Computed values

* conversion of surface-bound cyclo[CCCH2CH2CCCH2CH] to cyclo[CCCH2CHCCCHCH2] by O adatoms, with OH* as co-product, on Ir(211): optB88-vdW//rev-vdW-DF2 (remark: the same calculation in rev-vdW-DF2 missed its lab check) activation barrier with respect to the separately adsorbed reactants 1.74 eV
* TiN (100), bare, trimethylaluminium adsorbed, in-plane cell area 1.16 nm², pressure of the gas 10 Pa: transition-state theory on rev-vdW-DF2//r²SCAN+rVV10 (remark: not checked against measurements) log10(equilibrium coverage) of the molecularly adsorbed species at 250 °C, as a fraction of sites and with reactions neglected 0.0
* α-cristobalite SiO2(101) slab bearing 4.9 single silanols (≡Si-OH) per square nanometer of surface, cell's unreacted O-H bonds (2, held in place) around the step O-H* + Hf(OMe)4 → O-Hf(OMe)3* + MeOH, 1.6 nm² supercell: PBEsol Born charges (remark: not checked against measurements; the product may have lower forms; rough, from few k-points) total stretching-mode intensity I_IR after the reaction step (surface-normal field) 19 km/mol
* low-density non-crystalline InGaZnO4 (mass density 5.24 g/cm³), In atom (bonded to 4 O and 1 H; to 6 O without the defect; 1.93 Å from the defect) at an O vacancy holding two H (charge 0; as two H on metals; the missing O was bonded to 2 In and 2 Zn; nearest metals Zn at 2.1 Å, In at 2.2 Å, Zn at 2.6 Å, In at 3.2 Å and Ga at 3.4 Å): r2SCAN (remark: not checked against measurements; a learned potential made the glass; includes a lasting rearrangement of the glass; with the core hole its sign may differ) initial-state In 1s core-level shift (CLS) from the mean In binding energy in the defect-free film 0.37 eV, In 1s binding energy shift in the initial-state approximation, relative to the same atom without the defect 0.26 eV
* an isolated pair of neutral Al and Os atoms, lowest electronic state found, relative to the separate atoms: scalar-relativistic CCSD(T) (remark: not checked against measurements; lacks spin-orbit coupling, which matters here) two-body interaction energy at 1.5 Å separation 11.72 eV, two-body interaction energy at 1.8 Å separation 0.766 eV, two-body interaction energy at 2 Å separation -1.505 eV, two-body interaction energy at 2.2 Å separation -2.369 eV
* Si(001)-(2×1) with all other surface sites capped by H, reaction SiH2* → Si* + H2(g) (elimination from an adsorbed fragment; the group's H leaves with one of its own H atoms) bridging the two atoms of one dimer (Si and Si), surface cell area 2.36 nm²: HSE06-D3(BJ)//r²SCAN+rVV10 with a CCSD(T) cluster correction (remark: not checked against measurements; a higher saddle may lie on the way) activation energy barrier (E_a) 2.08 eV, reverse barrier relative to an intermediate state 1.41 eV
* reaction AlCl2(NC4H8)(g) + e⁻ → AlCl2⁻(g) + NC4H8(g), ligand: pyrrolidino: CCSD(T)//ωB97X-D3(BJ) (remark: not checked against measurements) thermodynamic threshold energy at 0 K 1.70 eV
* fluorinated anatase TiO2(101) at 10.3 F/nm², reaction Ti* + 4 F* + SiCl4(g) → Ti vacancy + TiF3Cl(g) + SiFCl3(g) at a top Ti atom (originally bonded to 4 O and 2 F), surface unit cell of 1.16 nm²: ωB97M-V//r²SCAN+rVV10 (remark: r2SCAN+rVV10 missed its lab check on which materials etch) energy of the overall reaction per atom removed 3.30 eV
* the product complex of the gas-phase ligand exchange Cu(iPr-amd) + AlH3 → CuH + AlH2(iPr-amd), singlet; iPr-amd: N,N'-diisopropylacetamidinate: ωB97X-D3(BJ) r_Al–N (bond formed during the reaction) 1.90 Å, Mayer bond order (MBO) of the Al–N bond created during the reaction 1.42
* gaseous GaC3Cl2H9OSi in the saturated vapor over solid Ga2(OSiMe3)2Cl4, molecular crystal, space group P21/c, Z = 2 in the primitive cell, hypothetical structure based on the Al analogue: r²SCAN+rVV10//rev-vdW-DF2 (remark: the same calculation in rev-vdW-DF2 missed its lab check on differences between like compounds; melting and decomposition are ignored) molar fraction at a saturation vapour pressure of 1 Torr 5.1e-12
* Nb4N3 (I4/mmm), W migration by the vacancy mechanism, on Nb's site, paired with a vacancy of Nb, rich limits set by the pure elements or spontaneous vacancies, ignoring other compounds: RPBE on r²SCAN geometries (remark: the same calculation in r2SCAN missed its lab check; diffusion in real samples may be far faster) Q with thermal equilibrium vacancies (Nb-rich limit) 4.82 eV, Q with thermal equilibrium vacancies (N-rich limit) 3.45 eV
* amorphous multicomponent oxide with In, Ga and Zn cations in a mole ratio of 4:2:3, In atom (bonded to 5 O; 3.22 Å from the defect) at interstitial H (charge -1; as H on metal; nearest metals Zn at 1.6 Å, Zn at 2.0 Å, Ga at 2.5 Å, In at 3.2 Å and In at 3.2 Å): r2SCAN (remark: not checked against measurements; a learned potential made the glass; usually not the lowest form at this charge; without the cell's charged background, about 0.2 eV higher per unit of positive charge; with the core hole its sign may differ) initial-state In 1s core-level shift (CLS) from the mean In binding energy in the defect-free film -0.09 eV, In 1s binding energy shift in the initial-state approximation, relative to the same atom without the defect 0.02 eV
* baddeleyite (zirconia), As_O defect, charge 0, spin 1/2, on the O site with 3 Zr at a mean 2.09 Å, about C1 symmetry, nucleus: O with 4 Zr at 2.10 to 2.35 Å, 2.88 Å from the atom with the most spin: HSE06 (remark: this charge is never the stable one) p contribution to the site's PAW-sphere spin magnetisation 0.010 electrons
* SiMe4 adsorbed on chlorinated monoclinic HfO2(-111), with 2.3 terminal Cl and 6.9 bridging Cl per nm², coverage 0.76 per nm², intact: ωB97M-V//r²SCAN+rVV10 (remark: not checked against measurements) adsorption energy (negative if bound) -0.43 eV
* H3PO4-assisted SiF3-N(SiH3)2 + H2O reaction (aqueous Si–N cleavage, silicon nitride cluster model), associative pathway, 3 additional explicit waters, etchant concentration 1 mol/L: ωB97M-V/C-PCM//B3LYP-D4 (remark: this method missed its lab check) free energy of the Si–N bond-breaking transition state TS4 relative to the isolated reactants at 25 °C 19.9 kJ mol⁻¹, G(product complex) − G(separated reactants) at 25 °C -1.5 kJ mol⁻¹
* Si3N4(0001) (β phase, NH2: 6.0 nm⁻², NH: 6.0 nm⁻²), surface N atom (bonded to 2 H and Si, and to Ga of the adsorbate; donating an H bond to N; level with the adsorbate-free surface's top heavy atom) beside intact adsorbed GaMe3, at a coverage of 0.67/nm²: r²SCAN on r²SCAN+rVV10 geometries Q_Bader of N (ground state) -1.60 e, Bader charge of N with the core hole (hole charge included) -1.44 e
* zirconium diboride (ZrB2) (P6/mmm), AlB2-type, (10-11)[-12-10] shear, other stress components relaxed: RPBE shear stress (true) at 21% applied shear strain 39.8 GPa, shear stress (true) at 24.5% applied shear strain 42.5 GPa, shear stress (true) at 26.7% applied shear strain 43.4 GPa, shear stress (true) at 27.4% applied shear strain 43.5 GPa, shear stress (true) at 28% applied shear strain 43.5 GPa, shear stress (true) at 28.9% applied shear strain 42.6 GPa
* ruthenium (Ru) (P63/mmc), Ge_Ru at an edge ⟨a⟩ dislocation with a prismatic glide plane, Burgers vector b = 1/3⟨11-20⟩, dislocation line ∥ [0001], glide plane (1-100), defect spacing along the line 8.5 Å: PBEsol shortest interatomic distance to Ge in the bulk crystal 2.65 Å, q_Löwdin(Ge), bulk -0.41 e
* an isolated pair of neutral C and Sr atoms, lowest electronic state found, relative to the separate atoms: scalar-relativistic MP2 (remark: not checked against measurements) two-body interaction energy at 0.125 Å separation 10663.3 eV, two-body interaction energy at 0.15 Å separation 7688.6 eV, two-body interaction energy at 0.2 Å separation 4458.3 eV, two-body interaction energy at 0.25 Å separation 2888.7 eV, two-body interaction energy at 0.3 Å separation 1962.4 eV, two-body interaction energy at 0.35 Å separation 1351.5 eV
* clean (110) surface of tungsten, surface W atom (bonded to 10 W, and to F of the adsorbate; level with the adsorbate-free surface's top heavy atom; one of 8 alike) beside reacted MoF6 (split into F4Mo (on W) and 2 × F (on W)), at a coverage of 0.88/nm²: RPBE ΔSCF on r²SCAN+rVV10 geometries (remark: its lab check passed, but had no case like this; other products may be lower) BE(W 4f7/2) relative to the Fermi edge with single-line experimental calibration 31.42 eV, W 4f7/2 core-level shift with respect to the substrate line 0.03 eV
* hydrogen-containing amorphous carbon (36 at.% H, cell formula C96H54), one H2O molecule, at one cell's bottleneck, in a ring of 24 C atoms, centred 1.65 Å from the nearest atom of the undisturbed glass, closest contact H to C 1.77 Å, at the transition state: r²SCAN+rVV10 (remark: the glass is a bond-switching model; for the intact gas, which may also react with the glass) net charge of the molecule from Bader analysis -0.08 e, longest intramolecular bond length 0.970 Å, max. atomic displ. (host atoms) 0.54 Å, strain energy of the glass network 0.41 eV
* Ca2Pd3Sb4 (I4/mmm), r2SCAN structure: LAK + Boltzmann transport with a constant mean free path (remark: the same calculation in r2SCAN missed its lab check; a component's sign depends on the scattering that is assumed; may not be converged; so anisotropic that a polycrystal's value can lie far from the mean) ordinary low-field Hall coefficient R_H for B ∥ a at 295 K (negative for electrons) 1.51 ×10⁻¹⁰ m³/C, initial slope dρ_H/dB of the ordinary Hall resistivity at 295 K for B ∥ c (negative if electron-like) -0.470 ×10⁻¹⁰ m³/C, directional mean of the ordinary Hall coefficient for ω_cτ ≪ 1 at 295 K (R_H < 0 for electrons) 0.848 ×10⁻¹⁰ m³/C
* β-Ga2O3 (C2/m) with Si on 4.17% of the Ga sites (1.6×10²¹ cm⁻³), periodic array of neutral dopants, site beside 4 O, at the undoped r2SCAN lattice, site symmetry m, no spin-orbit coupling: TASK on r²SCAN geometries (remark: not checked against measurements) energy shift of the top of the valence band on doping, with the cores of the host atoms lined up -0.045 eV, band-unfolding weight of the VBM state 93 %, Si contribution to the valence band maximum 0.0 %, CBM shift upon doping, with host-core alignment -0.087 eV, retained spectral weight at the conduction band minimum (CBM) 99 %, Si character at the bottom of the conduction band 1.0 %
* an adlayer of (CH3)3CN on Si-terminated Mo3Si(110), 2.03 nm² cell: rev-vdW-DF2 (remark: the surface itself rearranges; a forced packing, past saturation; may be far too high, as forms that rebuild the surface were set aside) Φ(θ = 4.9 nm⁻²) 3.32 eV, mean Bader charge per adsorbate at 4.9 per nm² -1.09 e